Calculated properties

RPBE gives hafnium at the [1-10] tilt Σ3 (112) symmetric coincidence-site-lattice grain boundary in BCC Mo (one solute atom per 0.73 nm²) (remark: the same calculation in r2SCAN missed its lab check) an energy change on moving the solute from a substitutional site in bulk Mo to the most stable segregation site of -0.04 eV.